| Compound | Symmetry | Method | Average volume per atom [Å^3/atom] |
|---|---|---|---|
| tetragonal yttrium magnesium iridium germanide (Y2MgIr4Ge3) | P-4m2 | DFT-r2SCAN | 18.0 |
| tetragonal ScNi2Pd intermetallic | P4/mmm | DFT-r2SCAN | 13.5 |